DFT results

Within r2SCAN+rVV10, the etch step (*N)SiF3 + HF(g) + NH3(g) → *NH + NH3(g) + SiF4(g) (HF breaking the last Si-N back bond, with NH3 as the proton's relay; once the site has reacted with 2 HF) on F/NH-terminated β-Si3N4(0001) (6.0 F/nm², 6.0 NH/nm²) (1.50 nm² cell) (remark: one edge is a state of the slab's back) is found to have a vacuum-aligned HOMO level of the starting slab of -6.38 eV, a lowest unoccupied level of the slab relative to the vacuum level before reaction of -1.76 eV, a highest occupied orbital energy ε_HOMO of the slab relative to E_vac (post-step, any volatile product removed) of -6.08 eV and a lowest unoccupied eigenvalue of the reacted slab, referenced to the vacuum level, with no gas-phase products present of -1.47 eV.
The etch step (*O)3SiF + H2O(g) → (*O)2SiF(OH) + *OH (H2O breaking the Si-O back bond; once the site has reacted with 1 HF) on bare siloxane-reconstructed α-quartz SiO2(0001) (1.44 nm² cell) was studied in r2SCAN+rVV10 (remark: one edge is a state of the slab's back), where its vacuum-aligned HOMO level of the starting slab equals -8.63 eV and its lowest unoccupied level of the slab relative to the vacuum level before reaction equals -2.39 eV.